Calculated properties

## amorphous InGaZnO4 with a surface OH density of 6.9 nm⁻², band of the rock of CH3 bonded to C (mixed with the rock of CH2 bonded to C and O; the highest in wavenumber of 3 such; 3 modes per cell) at the reacting site after the step O-H* + Si(OEt)4 → O-Si(OEt)3* + EtOH, 1.2 nm² cell
r²SCAN+rVV10 results
remark: such values missed their lab check in r2SCAN+rVV10; one small patch, and a learned potential made the glass; the product may have lower forms
lowest harmonic frequency in the band: 1177 cm⁻¹
ω_harm (highest mode of the band): 1188 cm⁻¹

## (101) surface of α-cristobalite SiO2 with 4.9 Q³ silanols/nm², band of the Ga-O stretch of O bonded to Ga and Hf (mixed with the bend of OH bonded to Hf; the lower in wavenumber of 2 such; 2 modes per cell) at the reacting site after the step Hf-O-H* + GaMe3 → Hf-O-GaMe2* + CH4 (earlier: HfCl4 binds at O-H and loses Cl as HCl, then H2O replaces the grafted group's Cl with OH, releasing HCl (three times)), 1.6 nm² cell
r²SCAN+rVV10 results
remark: such values missed their lab check in r2SCAN+rVV10; the product may have lower forms; less sure, as it couples to atoms that were held
lowest harmonic frequency in the band: 500 cm⁻¹
ω_harm (highest mode of the band): 506 cm⁻¹

## hydroxylated (-111) face of monoclinic-phase ZrO2 with bridge-bonded OH at an areal density of 4.5 nm⁻², band of the antisymmetric Si-C stretch of CH3 bonded to Si (mixed with the rock of CH3 bonded to Si; 2 modes per cell) at the reacting site after the step O-H* + SiMe3(NMe2) → O-SiMe3* + HNMe2, 1.3 nm² cell
r²SCAN+rVV10 results
remark: such values missed their lab check in r2SCAN+rVV10; the product may have lower forms
lowest harmonic frequency in the band: 683 cm⁻¹
ω_harm (highest mode of the band): 687 cm⁻¹

## clean Ru(0001), band of the C-H stretch of CH3 bonded to N (the 5th highest in wavenumber of 7 such; 2 modes per cell) at the reacting site after the step Ta(NMe2)5 → Ta(NMe2)4* + NMe2*, 1.0 nm² cell
r²SCAN+rVV10 results
remark: such values missed their lab check in r2SCAN+rVV10; the product may have lower forms
lowest harmonic frequency in the band: 2880 cm⁻¹
ω_harm (highest mode of the band): 2904 cm⁻¹

## Si0.5Ge0.5(100)-(2×1) with the single dangling bond of every dimer atom passivated by H, band of the Hf-N stretch of N bonded to two C and Hf (mixed with the rock of CH3 bonded to C; 2 modes per cell) at the reacting site after the step Si-H* + Hf(NEtMe)4 → Si-Hf(NEtMe)3* + HNEtMe, 1.2 nm² cell
r²SCAN+rVV10 results
remark: one random arrangement of the alloy; the product may have lower forms
lowest harmonic frequency in the band: 572 cm⁻¹
ω_harm (highest mode of the band): 590 cm⁻¹

## clean Co(0001), band of the in-plane vibration of H bonded to three Co (2 modes per cell) at the reacting site after the step aniline → NHPh* + H* (aniline dissociates at a bond to H), 0.8 nm² cell
r²SCAN+rVV10 results
remark: such values missed their lab check in r2SCAN+rVV10; the product may have lower forms
lowest harmonic frequency in the band: 852 cm⁻¹
ω_harm (highest mode of the band): 870 cm⁻¹

## zinc-blende ZnS(110) with 1 ML of H2S (one per surface Zn), one-third dissociated into SH and H, band of the scissor of SH2 bonded to Zn (3 modes per cell) at the reacting site before the step S-H* + MoO2Cl2 → S-MoO2Cl* + HCl, 1.2 nm² cell
r²SCAN+rVV10 results
lowest harmonic frequency in the band: 1138 cm⁻¹
ω_harm (highest mode of the band): 1170 cm⁻¹

## hydroxylated α-Al2O3(0001) (15.3 bridging OH/nm²), band of the antisymmetric C-H stretch of CH3 bonded to C (4 modes per cell) at the reacting site after the step Ru(dmbd)(CO)3 → Ru(dmbd)(CO)2* + CO (dmbd = 2,3-dimethylbutadiene), 1.4 nm² cell
r²SCAN+rVV10 results
remark: such values missed their lab check in r2SCAN+rVV10; the product may have lower forms
lowest harmonic frequency in the band: 3085 cm⁻¹
ω_harm (highest mode of the band): 3123 cm⁻¹

## H/Ge(110) (H-capped everywhere but the reacting site), band of the bend of GeH bonded to three Ge (4 modes per cell) beside the reacting site before the step BH3(g) → BH2* + H* (at two bonded surface atoms (bare Ge and bare Ge)), 1.4 nm² cell
r²SCAN+rVV10 results
lowest harmonic frequency in the band: 565 cm⁻¹
ω_harm (highest mode of the band): 581 cm⁻¹

## bare Mo(110), band of the Mo-F stretch of F bonded to Mo and W (4 modes per cell) at the reacting site after the step WF6 → WF5* + F*, 1.1 nm² cell
r²SCAN+rVV10 results
remark: such values missed their lab check in r2SCAN+rVV10; the product may have lower forms
lowest harmonic frequency in the band: 302 cm⁻¹
ω_harm (highest mode of the band): 361 cm⁻¹

## clean W(110), band of the C-H stretch of CH bonded to two C and Ru (5 modes per cell) at the reacting site after the step RuCp2 → Ru(C5H5)* + C5H5*, 1.1 nm² cell
r²SCAN+rVV10 results
remark: such values missed their lab check in r2SCAN+rVV10; the product may have lower forms
lowest harmonic frequency in the band: 3205 cm⁻¹
ω_harm (highest mode of the band): 3238 cm⁻¹

## clean Ir(111), band of the antisymmetric deformation of CH3 bonded to C (mixed with the bend of CH bonded to two C and Ru; 2 modes per cell) at the reacting site after the step Ru(EtCp)2 → C14H17Ru* + H* (Ru(EtCp)2 dissociates at a C-H bond of an ethyl's CH3), 1.0 nm² cell
r²SCAN+rVV10 results
remark: such values missed their lab check in r2SCAN+rVV10; the product may have lower forms
lowest harmonic frequency in the band: 1470 cm⁻¹
ω_harm (highest mode of the band): 1475 cm⁻¹

## hydroxylated hexagonal La2O3(0001), with 10.0 OH per nm², band of the bend of OH bonded to three La (mixed with the bend of OH bonded to Hf and two La; the 2nd highest in wavenumber of 3 such; 2 modes per cell) at the reacting site after the step O-H* + HfCl4 → O-HfCl3* + HCl, 1.2 nm² cell
r²SCAN+rVV10 results
remark: such values missed their lab check in r2SCAN+rVV10; one of several forms of this termination; the product may have lower forms
lowest harmonic frequency in the band: 622 cm⁻¹
ω_harm (highest mode of the band): 637 cm⁻¹

## clean Cu(111), band of the antisymmetric deformation of CH3 bonded to Si (mixed with the antisymmetric deformation of CH3 bonded to N; umbrella of CH3 bonded to N; 7 modes per cell) at the reacting site after the step SiMe3(NMe2) → SiMe3* + NMe2*, 0.9 nm² cell
r²SCAN+rVV10 results
remark: such values missed their lab check in r2SCAN+rVV10; the product may have lower forms
lowest harmonic frequency in the band: 1412 cm⁻¹
ω_harm (highest mode of the band): 1440 cm⁻¹

## H-passivated Si(100)-2×1 surface made up of H–Si–Si–H dimers, band of the Hf-N stretch of N bonded to two C and Hf (mixed with the rock of CH3 bonded to C; 3 modes per cell) at the reacting site after the step Si-H* + Hf(NEtMe)4 → Si-Hf(NEtMe)3* + HNEtMe, 1.2 nm² cell
r²SCAN+rVV10 results
remark: the product may have lower forms
lowest harmonic frequency in the band: 573 cm⁻¹
ω_harm (highest mode of the band): 583 cm⁻¹

## hydroxylated (-111) surface of monoclinic HfO2 with 2.3 terminal OH/nm² and 2.3 bridging OH/nm², band of the bend of OH bonded to two Hf (the 3rd highest in wavenumber of 7 such; 2 modes per cell) at the reacting site before the step O-H* + O-Hf(OH)3* → (O)2Hf(OH)2* + H2O (earlier: HfCl4 binds at O-H and loses Cl as HCl, then H2O replaces the grafted group's Cl with OH, releasing HCl (three times)), 1.3 nm² cell
r²SCAN+rVV10 results
remark: such values missed their lab check in r2SCAN+rVV10
lowest harmonic frequency in the band: 832 cm⁻¹
ω_harm (highest mode of the band): 836 cm⁻¹

## bare GaAs(110) surface with no adsorbates, band of the rock of CH3 bonded to Si (mixed with the antisymmetric Si-C stretch of CH3 bonded to Si; the 2nd highest in wavenumber of 3 such; 2 modes per cell) at the reacting site after the step SiMe3(NMe2) → SiMe3* + NMe2*, 1.4 nm² cell
r²SCAN+rVV10 results
remark: the product may have lower forms
lowest harmonic frequency in the band: 750 cm⁻¹
ω_harm (highest mode of the band): 756 cm⁻¹

## β-phase Si3N4 (0001) surface with areal densities of 6.0 NH2/nm² and 6.0 NH/nm², band of the C-H stretch of CH3 bonded to N (mixed with the antisymmetric C-H stretch of CH3 bonded to N; the higher in wavenumber of 2 such; 2 modes per cell) at the reacting site before the step N-Hf(NH2)(NMe2)2* + NH3 → N-Hf(NH2)2(NMe2)* + HNMe2 (earlier: Hf(NMe2)4 binds at N-H and loses NMe2 as HNMe2, then NH3 replaces the grafted group's NMe2 with NH2, releasing HNMe2), 1.5 nm² cell
r²SCAN+rVV10 results
remark: such values missed their lab check in r2SCAN+rVV10
lowest harmonic frequency in the band: 3065 cm⁻¹
ω_harm (highest mode of the band): 3081 cm⁻¹
harmonic IR band position for out-of-plane polarization: 3081 cm⁻¹
harmonic wavenumber for an electric field parallel to the surface: 3067 cm⁻¹

## AlN(10-10) surface with each top-layer Al capped by one OH and each top-layer N by one H, band of the bend of OH bonded to Al (mixed with the Al-O stretch of OH bonded to Al; 4 modes per cell) at the reacting site before the step O-H* + HfCl4 → O-HfCl3* + HCl, 0.9 nm² cell
r²SCAN+rVV10 results
lowest harmonic frequency in the band: 796 cm⁻¹
ω_harm (highest mode of the band): 843 cm⁻¹
harmonic IR band position for out-of-plane polarization: 822 cm⁻¹
harmonic wavenumber for an electric field parallel to the surface: 835 cm⁻¹

## bare InP(110) surface with no adsorbates, band of the rock of CH3 bonded to Si (the 2nd highest in wavenumber of 4 such; 2 modes per cell) at the reacting site after the step SiMe3(NMe2) → SiMe3* + NMe2*, 1.5 nm² cell
r²SCAN+rVV10 results
remark: the product may have lower forms
lowest harmonic frequency in the band: 841 cm⁻¹
ω_harm (highest mode of the band): 847 cm⁻¹
harmonic IR band position for out-of-plane polarization: 846 cm⁻¹
harmonic wavenumber for an electric field parallel to the surface: 841 cm⁻¹